Relaxed structures from a DFT study of these cases:
- Sn in place of one Ru atom in the top plane of the Ru(10-11) surface
- Sn in place of one Ru atom 0.3 Å below the Ru(10-11) surface
- Sn in place of one Ru atom 2.3 Å below the Ru(10-11) surface
- Sn in place of one Ru atom 4.4 Å below the Ru(10-11) surface

They can include metastable forms, forms that only their symmetry keeps from distorting, and reference structures, such as a clean host or a free molecule. Many lattices were held, and may come from another functional. Learned potentials proposed many of the starting structures, and made any amorphous part.

A slab (59 Ru and 1 Sn atoms), relaxed in rev-vdW-DF2 with the first 20 atoms held:
60
Lattice="8.3445 0 0 -2.6488 7.9129 0 0 0 24.1" pbc="T T F"
Ru 7.756 1.501 5.5
Ru 5.557 3.083 5.5
Ru 3.358 4.666 5.5
Ru 1.16 6.248 5.5
Ru -1.039 7.831 5.5
Ru 4.023 0.952 5.843
Ru 1.825 2.535 5.843
Ru -0.374 4.117 5.843
Ru 5.772 5.7 5.843
Ru 3.573 7.283 5.843
Ru 5.997 1.376 7.556
Ru 3.798 2.958 7.556
Ru 1.6 4.541 7.556
Ru -0.599 6.123 7.556
Ru 5.547 7.706 7.556
Ru 2.264 0.827 7.899
Ru 0.066 2.41 7.899
Ru 6.212 3.992 7.899
Ru 4.013 5.575 7.899
Ru 1.814 7.158 7.899
Ru 4.239 1.251 9.621
Ru 2.038 2.832 9.619
Ru -0.159 4.417 9.621
Ru 5.987 5.995 9.616
Ru 3.784 7.58 9.616
Ru 0.506 0.703 9.967
Ru 6.651 2.285 9.962
Ru 4.45 3.866 9.956
Ru 2.254 5.448 9.956
Ru 0.056 7.033 9.962
Ru 2.478 1.119 11.663
Ru 0.275 2.705 11.663
Ru 6.429 4.295 11.665
Ru 4.226 5.87 11.666
Ru 2.032 7.46 11.665
Ru 7.093 0.576 12.009
Ru 4.885 2.164 12.026
Ru 2.694 3.742 12.026
Ru 0.501 5.319 12.026
Ru -1.705 6.909 12.009
Ru 0.706 0.981 13.735
Ru 6.864 2.571 13.758
Ru 4.669 4.165 13.757
Ru 2.468 5.75 13.757
Ru 0.259 7.325 13.758
Ru 5.322 0.452 14.087
Ru 3.138 2.023 14.053
Ru 0.923 3.617 14.053
Ru -1.261 5.19 14.087
Ru 4.88 6.78 14.074
Ru 7.309 0.895 15.738
Ru 5.117 2.478 15.747
Ru 0.726 5.638 15.747
Ru -1.471 7.215 15.738
Ru 2.97 4.126 15.771
Ru 5.342 5.068 16.022
Ru 3.11 6.674 16.022
Ru 3.611 0.299 16.054
Ru -0.862 3.519 16.054
Sn 1.436 1.994 16.53

A slab (59 Ru and 1 Sn atoms), relaxed in rev-vdW-DF2 with the first 20 atoms held:
60
Lattice="8.3445 0 0 -2.6488 7.9129 0 0 0 24.1" pbc="T T F"
Ru 7.756 1.501 5.5
Ru 5.557 3.083 5.5
Ru 3.358 4.666 5.5
Ru 1.16 6.248 5.5
Ru -1.039 7.831 5.5
Ru 4.023 0.952 5.843
Ru 1.825 2.535 5.843
Ru -0.374 4.117 5.843
Ru 5.772 5.7 5.843
Ru 3.573 7.283 5.843
Ru 5.997 1.376 7.556
Ru 3.798 2.958 7.556
Ru 1.6 4.541 7.556
Ru -0.599 6.123 7.556
Ru 5.547 7.706 7.556
Ru 2.264 0.827 7.899
Ru 0.066 2.41 7.899
Ru 6.212 3.992 7.899
Ru 4.013 5.575 7.899
Ru 1.814 7.158 7.899
Ru 4.239 1.25 9.619
Ru 2.042 2.837 9.626
Ru -0.16 4.416 9.619
Ru 5.988 5.995 9.611
Ru 3.785 7.581 9.611
Ru 0.511 0.709 9.962
Ru 6.653 2.287 9.96
Ru 4.452 3.863 9.955
Ru 2.25 5.448 9.955
Ru 0.057 7.034 9.96
Ru 2.483 1.128 11.665
Ru 0.282 2.711 11.665
Ru 6.412 4.285 11.681
Ru 4.23 5.876 11.66
Ru 2.028 7.44 11.681
Ru 7.095 0.582 12.006
Ru 4.892 2.155 12.018
Ru 2.698 3.748 12.019
Ru 0.492 5.322 12.017
Ru -1.699 6.912 12.006
Ru 0.716 0.994 13.735
Ru 4.659 4.175 13.732
Ru 2.482 5.742 13.732
Ru 6.859 2.573 13.753
Ru 0.265 7.319 13.753
Ru 5.324 0.446 14.082
Ru 3.109 2.02 14.07
Ru 0.93 3.588 14.069
Ru -1.264 5.188 14.081
Ru 4.879 6.776 14.054
Ru 7.291 0.897 15.745
Ru -1.462 7.197 15.745
Ru 5.157 2.482 15.757
Ru 0.719 5.676 15.757
Ru 3.572 0.321 16.03
Ru 1.307 1.813 16.04
Ru -0.827 3.487 16.03
Ru 5.316 5.138 16.046
Ru 3.187 6.67 16.046
Sn 2.851 3.958 16.386

A slab (59 Ru and 1 Sn atoms), relaxed in rev-vdW-DF2 with the first 20 atoms held:
60
Lattice="8.3445 0 0 -2.6488 7.9129 0 0 0 24.1" pbc="T T F"
Ru 7.756 1.501 5.5
Ru 5.557 3.083 5.5
Ru 3.358 4.666 5.5
Ru 1.16 6.248 5.5
Ru -1.039 7.831 5.5
Ru 4.023 0.952 5.843
Ru 1.825 2.535 5.843
Ru -0.374 4.117 5.843
Ru 5.772 5.7 5.843
Ru 3.573 7.283 5.843
Ru 5.997 1.376 7.556
Ru 3.798 2.958 7.556
Ru 1.6 4.541 7.556
Ru -0.599 6.123 7.556
Ru 5.547 7.706 7.556
Ru 2.264 0.827 7.899
Ru 0.066 2.41 7.899
Ru 6.212 3.992 7.899
Ru 4.013 5.575 7.899
Ru 1.814 7.158 7.899
Ru 4.232 1.248 9.631
Ru 2.046 2.843 9.63
Ru -0.16 4.41 9.631
Ru 5.98 5.992 9.601
Ru 3.784 7.573 9.601
Ru 0.504 0.7 9.966
Ru 6.652 2.28 9.955
Ru 4.456 3.869 9.969
Ru 2.255 5.453 9.969
Ru 0.051 7.031 9.956
Ru 2.509 1.131 11.637
Ru 0.276 2.738 11.637
Ru 6.431 4.274 11.683
Ru 4.232 5.879 11.685
Ru 2.011 7.454 11.683
Ru 7.046 0.564 11.974
Ru 4.897 2.17 12.029
Ru 2.699 3.749 12.038
Ru 0.503 5.332 12.029
Ru -1.702 6.861 11.974
Sn 0.712 0.989 13.764
Ru 6.828 2.621 13.79
Ru 4.685 4.167 13.771
Ru 2.464 5.766 13.772
Ru 0.318 7.306 13.79
Ru 5.364 0.458 14.111
Ru 3.184 2.07 14.128
Ru 0.953 3.676 14.127
Ru -1.269 5.232 14.111
Ru 4.837 6.72 14.116
Ru 7.302 0.941 15.844
Ru 5.143 2.485 15.797
Ru 2.908 4.039 15.792
Ru 0.724 5.665 15.797
Ru -1.424 7.223 15.844
Ru 3.604 0.325 16.059
Ru -0.835 3.52 16.059
Ru 5.327 5.09 16.068
Ru 3.136 6.667 16.068
Ru 1.423 1.976 16.183

A slab (59 Ru and 1 Sn atoms), relaxed in rev-vdW-DF2 with the first 20 atoms held:
60
Lattice="8.3445 0 0 -2.6488 7.9129 0 0 0 24.1" pbc="T T F"
Ru 7.756 1.501 5.5
Ru 5.557 3.083 5.5
Ru 3.358 4.666 5.5
Ru 1.16 6.248 5.5
Ru -1.039 7.831 5.5
Ru 4.023 0.952 5.843
Ru 1.825 2.535 5.843
Ru -0.374 4.117 5.843
Ru 5.772 5.7 5.843
Ru 3.573 7.283 5.843
Ru 5.997 1.376 7.556
Ru 3.798 2.958 7.556
Ru 1.6 4.541 7.556
Ru -0.599 6.123 7.556
Ru 5.547 7.706 7.556
Ru 2.264 0.827 7.899
Ru 0.066 2.41 7.899
Ru 6.212 3.992 7.899
Ru 4.013 5.575 7.899
Ru 1.814 7.158 7.899
Ru 4.224 1.254 9.63
Ru 2.071 2.845 9.577
Ru -0.159 4.449 9.577
Ru 5.993 5.985 9.629
Ru 3.792 7.588 9.636
Ru 0.503 0.653 9.935
Ru 6.605 2.267 9.935
Ru 4.456 3.881 9.973
Ru 2.259 5.458 9.976
Ru 0.066 7.039 9.973
Ru 2.531 1.097 11.7
Sn 0.289 2.721 11.703
Ru 6.381 4.332 11.701
Ru 4.243 5.873 11.682
Ru 2.022 7.472 11.682
Ru 7.059 0.536 12.034
Ru 4.907 2.17 12.042
Ru -1.702 6.926 12.041
Ru 2.758 3.782 12.058
Ru 0.51 5.399 12.058
Ru 0.731 0.974 13.845
Ru 6.835 2.586 13.846
Ru 4.69 4.169 13.808
Ru 2.467 5.749 13.787
Ru 0.262 7.355 13.807
Ru 5.321 0.446 14.11
Ru 3.126 2.04 14.121
Ru -1.259 5.196 14.121
Ru 4.877 6.773 14.109
Ru 0.964 3.66 14.199
Ru 7.318 0.895 15.78
Ru 5.132 2.488 15.781
Ru 2.946 4.083 15.813
Ru 0.735 5.673 15.814
Ru -1.472 7.241 15.78
Ru 3.575 0.343 16.078
Ru 1.384 1.919 16.097
Ru -0.821 3.504 16.097
Ru 5.334 5.085 16.078
Ru 3.122 6.66 16.072
